Calculated properties

ruthenia (RuO2) (P42/mnm, tetragonal), N bound to the Ru vacancy, N neighboring 1 O, after a single O hop from its own site to one normally held by Ru by RPBE on rescaled r²SCAN geometries (remark: not checked against measurements; run without spin, though r2SCAN would give the crystal moments) => binding energy E_b between the vacancy and the N interstitial (zero-point vibrations omitted, positive if binding is favourable) 2.59 eV, trapping energy of interstitial nitrogen at the vacancy (positive if trapping is favourable, including r2SCAN zero-point energy) 2.56 eV
aqueous oxidation of the Si-Sb bond of SiH2(OH)-SbH2 (a cluster model of antimony-doped silicon) by peracetic acid, microsolvated by 3 additional H2O, c(etchant) = 1 mol/L, oxidation in multiple steps by ωB97M-V/SMD//B3LYP-D4 (remark: this method missed its lab check; in ωB97M-V/SMD it lies below a neighboring minimum, so is no barrier from that side) => ΔG_TS1 referenced to the separate reactants (Si–O bond making and H transfer, T = 25 °C) 74.6 kJ mol⁻¹
monoclinic hafnium(IV) oxide (P21/c, monoclinic), S substituting for O next to Ca substituting for Hf, charge +4, at a 3-fold site of O, C1 symmetry, local vibrational mode: the 2nd highest of 3 by PBEsol at r²SCAN's lattice (remark: its lab check passed, but had no case like this; the structure may be metastable in r2SCAN) => harmonic vibrational frequency 827 cm⁻¹
F-terminated α-cristobalite SiO2(101) (4.9 F/nm²), N atom (in C9H17N2Zr; bonded to 2 C and Zr; one of 2 alike) of reacted ZrCp(NMe2)3 (split into C9H17FN2Zr (with F from the slab, with no bond to the surface) and C2H6N (on Si)), surface coverage 0.61 nm⁻² by r²SCAN ΔSCF on r²SCAN+rVV10 geometries (remark: its lab check passed, but had no case like this; other products may be lower) => N 1s BE (vs. E_vac of the adsorbate-free surface, one-point calibration to experiment) 403.30 eV
non-crystalline Ga-Zn oxide of metal composition Ga:Zn = 1:1, O atom (neighbours Ga at 1.85 Å (which has 5 O), Ga at 1.97 Å (5 O), Zn at 2.00 Å (5 O)), quenched sample no. 5, free of defects by LAK ΔSCF on r²SCAN geometries (remark: not checked against measurements; a learned potential made the glass) => O 1s core-level binding energy shift relative to the O average in the defect-free film -0.75 eV
non-crystalline In-Ga oxide of metal composition In:Ga = 1:1, O atom (bonded to 3 In and 1 Ga; 3.44 Å from the defect) at interstitial H (charge -1; as a hydroxyl; nearest metals Ga at 2.4 Å, In at 2.5 Å, In at 2.6 Å, Ga at 3.1 Å and In at 3.2 Å) by LAK on r²SCAN geometries (remark: such values missed their lab check; a learned potential made the glass; metals trap two of the electrons, and in HSE06 such forms are almost never as stable as charge +1; includes a lasting rearrangement of the glass) => NQCC C_Q for ¹⁷O -2.16 MHz
hydroxylated α-Al2O3(0001), with 15.3 bridging OH per nm², reaction O-H* + (O)2Ta(NMe2)3* → (O)3Ta(NMe2)2* + HNMe2 (later ligand exchange; following O-H* + Ta(NMe2)5 → O-Ta(NMe2)4* + HNMe2 and then O-H* + O-Ta(NMe2)4* → (O)2Ta(NMe2)3* + HNMe2; the grafted Ta is bonded to two O and one OH of the surface), 1.37 nm² supercell by r²SCAN+rVV10 => saddle-point distance R(H···N) of the bond formed in the reaction 1.20 Å, TS bond length of the scissile O-H bond 1.29 Å, TS bond length of the scissile Ta-N bond 2.25 Å
the reaction CH2NH2* → CH2NH* + H* on Pt(111) by rev-vdW-DF2 (remark: not checked against measurements) => energy change of the surface reaction, each species adsorbed on its own 0.39 eV
gaseous c-C5HF7, name: 1,3,3,4,4,5,5-heptafluorocyclopentene by G0W0@ωB97X-D3(BJ)//ωB97X-D3(BJ) => negative of the energy of occupied level 7 relative to vacuum, counted from the highest, degenerate levels grouped 16.1 eV, negative of the energy of occupied level 8 relative to vacuum, counted from the highest, degenerate levels grouped 16.5 eV, negative of the energy of occupied level 9 relative to vacuum, counted from the highest, degenerate levels grouped 17.0 eV, negative of the energy of occupied level 10 relative to vacuum, counted from the highest, degenerate levels grouped 17.3 eV, negative of the energy of occupied level 11 relative to vacuum, counted from the highest, degenerate levels grouped 17.9 eV, negative of the energy of occupied level 12 relative to vacuum, counted from the highest, degenerate levels grouped 17.9 eV
hafnium zirconate (HfZrO4) (Pc, monoclinic), H interstitial next to Ta substituting for Hf, total magnetic moment 0 μB for q = 0 and 1 μB for q = -1, metastable configuration at q = -1 by HISS (remark: this method missed its lab check) => charge-state transition level (0/-) referenced to the VBM 5.36 eV, charge-state transition level (0/-) under the CBM 1.14 eV
t-HfO2:Ho (P42/nmc) with 6.25% Ho on the cation sublattice and 1.56% charge-compensating V_O on the O sublattice, no applied stress, one SQS realization with cell contents Hf30Ho2O63 by r²SCAN+rVV10 (remark: this method missed its lab check; linear only in small fields; functionals disagree widely) => orientationally averaged static dielectric constant, clamped cell 58.3, lowest principal low-frequency permittivity at constant strain, electronic plus ionic 20.0, middle principal static relative permittivity at fixed strain 73.5, highest principal static k value at fixed strain 81.4
elemental silicon (Si), Te at a substitutional site next to Sb at a substitutional site, total spin moment of 0 μB in the +1 charge state and 1 μB in the 0 charge state by HISS (remark: it has rearranged away from the named sites; depends on the cell's size; from an extrapolated curve; such barriers missed their lab check, and real ones can be far lower) => classical electron capture barrier at charge +1 from the configuration coordinate diagram 0.02 eV
diffusion of the pair of substitutional Ti and a vacancy on Rh sites along the Σ3 (112)[1-10] symmetric tilt grain boundary in CsCl-type RhAl by RPBE (remark: not checked against measurements; not relaxed in its magnetic state) => point-defect segregation energy from bulk RhAl (negative if exothermic) -0.82 eV
P6_3mc ZnO with a substitutional Ge_Zn concentration of 8.8×10²⁰ cm⁻³ (2.08% of Zn sites), regular array of uncharged dopant atoms, r2SCAN-optimized cell of the undoped host, site point group 3m, spin-orbit effects omitted by TASK on r²SCAN geometries (remark: not checked against measurements) => energy shift of the top of the valence band on doping, with the cores of the host atoms lined up -0.022 eV, VBM spectral weight 90 %, Ge contribution to the valence band maximum 0.0 %, conduction-band shift ΔE_c relative to the undoped crystal, aligned at the host cores -0.212 eV, retained spectral weight at the conduction band minimum (CBM) 96 %, Ge-projected weight of the conduction-band edge 3.3 %
one Se atom on free-standing graphene with a divacancy by HSE06-D3(BJ) on r²SCAN+rVV10 geometries (remark: r2SCAN+rVV10 missed the one such barrier measured; bonds of the sheet break open; partly strain, at r2SCAN+rVV10's lattice constant) => E_TS for permeation (relative to the free atom) -5.06 eV
InF3 + SiHCl3 → In(SiCl3)F2 + HF (silylation, gas phase) by r²SCAN-D4//ωB97X-D3(BJ) (remark: not checked against measurements) => activation enthalpy at 298 K relative to the separated reactants on the singlet surface 68.5 kJ mol⁻¹
clean monoclinic ZrO2(-111) slab, O atom (bonded to O, and to O of the surface) of intact adsorbed O3, surface coverage 0.75 nm⁻² by PBEsol ΔSCF on r²SCAN+rVV10 geometries (remark: not checked against measurements; less sure, as electrons probably drifted into a level that the hole pulls down) => O 1s core-level shift with respect to O bound to another O in gaseous O3 -1.85 eV
non-crystalline Ga-Zn oxide of metal composition Ga:Zn = 5:1, Ga atom (bonded to 4 O; 3.24 Å from the defect) at interstitial H (charge +1; as a hydroxyl; nearest metals Ga at 2.4 Å, Ga at 2.4 Å, Ga at 2.4 Å, Ga at 2.5 Å and Ga at 2.9 Å) by HSE06 on r²SCAN geometries (remark: such values missed their lab check; a learned potential made the glass) => ⁷¹Ga C_Q -11.4 MHz
CoCp2 adsorbed on fluorinated bixbyite Y2O3(111), with 3.1 bridging F per nm², 0.52 intact molecules per nm² by r²SCAN+rVV10 => shortest interfacial C-Y bond, adsorbate C to substrate Y 2.96 Å, maximum change in Co–C bond length upon adsorption -0.069 Å, largest C-C bond length change upon adsorption -0.035 Å
amorphous multicomponent oxide with In, Ga and Zn cations in a mole ratio of 1:3:2, O atom (bonded to 1 In and 2 Zn; 3.79 Å from the defect) at interstitial H (charge -1; as a hydroxyl; nearest metals Ga at 2.4 Å, Ga at 2.7 Å, Ga at 2.7 Å, Zn at 2.7 Å and Zn at 2.7 Å) by LAK on r²SCAN geometries (remark: such values missed their lab check; a learned potential made the glass; metals trap two of the electrons, and in HSE06 such forms are almost never as stable as charge +1; includes a lasting rearrangement of the glass) => NQCC C_Q for ¹⁷O 5.16 MHz
beta-Si3N4 (P63/m), Y on Si's site, charge -1 by PBEsol (partly with r²SCAN force constants) + T-matrix (remark: not checked against measurements; the defect's scattering is probably a little low; a charged defect's resonance can depend on the cell's size; this method makes the pure crystal's conductivity far too high) => frequency of the lowest phonon-scattering resonance, sharp or broad, determined from scattering phase shifts 2.9 THz
plasma-free ALD of Cu onto Cu(111) from [Cu{MeC(NMe)2}]2 and Al(CH3)3, dosed in that order, doses: 10 Pa for 2 s then 100 Pa for 10 s, with 5 s purges, Me-amd: N,N'-dimethylacetamidinate by a mean-field microkinetic model on optB88-vdW//rev-vdW-DF2 (worse than guessing on published processes) (remark: this model missed its lab check; the precursor already loosens a ligand as it lands; the model has no sink for the precursor's carbon, so any that stays limits growth; unlimited, CVD-like growth from an endless supply of gas, with solid AlN favoured) => net number of Cu atoms deposited per unit area per cycle at 400 °C 160000 atoms/nm²
amorphous In-Ga-Zn oxide (In:Ga:Zn = 4:2:3), Zn atom (with a share of the trapped electrons; neighbours O at 1.91, 1.98 and 2.33 Å; nearest metal Ga at 2.50 Å; 1.72 Å from the defect) at an O vacancy (charge 0; the missing O was bonded to 1 In, 1 Ga and 2 Zn; nearest metals Ga at 1.5 Å, Zn at 1.7 Å, Zn at 2.1 Å, In at 2.4 Å and Zn at 3.4 Å) by HSE06 on r²SCAN geometries (remark: such values missed their lab check; a learned potential made the glass; the sign means little, as η is near 1) => C_Q (e²qQ/h) of ⁶⁷Zn 30.0 MHz, η (EFG) 0.94
Al(CH3CH(CH2)CH3)(Me-amd) adsorbed on Al-terminated NiAl(100), Me-amd: N,N'-dimethylacetamidinate by optB88-vdW//rev-vdW-DF2 (remark: the same calculation in rev-vdW-DF2 missed its lab check) => formation energy taking Al(s), CH4(g), NH3(g) and H2(g) as the reference states 2.59 eV
amorphous In-Ga oxide (In:Ga = 2:1), O atom (bonded to 2 In and 2 Ga; 3.26 Å from the defect) at an O vacancy holding one H (charge -1; as H on metal; the missing O was bonded to 4 In; nearest metals In at 2.0 Å, In at 2.2 Å, In at 2.4 Å, In at 2.6 Å and Ga at 3.4 Å) by HSE06 on r²SCAN geometries (remark: such values missed their lab check; a learned potential made the glass; it may ionize in a larger cell; metals trap two of the electrons, and in HSE06 such forms are almost never as stable as charge +1; includes a lasting rearrangement of the glass) => NQCC C_Q for ¹⁷O -2.13 MHz
germanium (Ge), Fe interstitial, at the measured lattice, charge +1, spin 3/2, about C3v symmetry, nucleus: Fe with 10 Ge at 2.52 to 2.92 Å, part of the defect and with the most spin by DD-PBE0 on HSE06 geometries => Voronoi atomic spin population ρ 2.672 electrons
amorphous Ga2O3, Ga atom (bonded to 4 O; 3.65 Å from the defect) at an O vacancy holding one H (charge +1; as H on metal; the missing O was bonded to 3 Ga; nearest metals Ga at 1.8 Å, Ga at 2.2 Å, Ga at 2.3 Å, Ga at 3.1 Å and Ga at 3.6 Å) by LAK on r²SCAN geometries (remark: such values missed their lab check; a learned potential made the glass; the sign means little, as η is near 1) => ⁷¹Ga C_Q 16.0 MHz
aqueous etch step in which F⁻ breaks the Si-O bond of Si(OH)3-OH, 1 M etchant, 6 more waters treated explicitly, associative channel by PBE0-D3(BJ)/SMD//B3LYP-D4 (remark: this method missed its lab check; the change with temperature is unreliable) => log10 k (Eyring, per bond, k in s⁻¹, 80 °C, 1 M etchant) 1.7
the gas-phase dissociative electron attachment e⁻ + MoO2(NH2)(iPr-amd) → MoO2(NH2) + iPr-amd⁻, iPr-amd: N,N'-diisopropylacetamidinato by ωB97M-V//ωB97X-D3(BJ) (remark: not checked against measurements) => thermodynamic threshold energy at 0 K 1.84 eV
CoCp(CO)2 adsorbed on bare NiSi(010), in the setting Pnma, whose b is the shortest axis, coverage 0.89 per nm², intact by r²SCAN+rVV10 (remark: partly dissociated, with a bond stretched by over 18%; the thin slab distorts; the surface is metastable, as it has a lower form) => q_ads (Bader, net) -2.11 e, adsorbate-induced work-function shift, Δφ -0.18 eV
5-atom Zn cluster on the bare InP(110) surface, lowest-energy structure found, unreacted with the surface by DFT-PBEsol (remark: the same calculation in r2SCAN+rVV10 missed its lab check; the flat form isn't level) => energy per atom relative to the bulk metal 0.52 eV, average binding energy per atom of the supported cluster, free-atom reference (positive = bound) 1.07 eV, energy to split into supported clusters of 3 and 2 atoms 0.05 eV
Al3Hf (I4/mmm), free-standing 1.49 nm diameter [100] nanowire, D022 structure, 40 atoms per repeat, as Al30Hf10, 300 K, current along the wire by PBEsol on rescaled r²SCAN geometries (remark: not checked against measurements; partly reconstructed from the ideal cut; functionals differ widely on its moments) => ballistic Landauer conductance 5.76 G₀, Sharvin conductance per unit cross section G_Sh/A 0.258 ×10¹⁵ S/m², ballistic conductance per unit area relative to bulk 0.495, conductivity relative to bulk at the same constant relaxation time 0.152, fraction of the ballistic conductance carried by the more conductive spin channel 51 %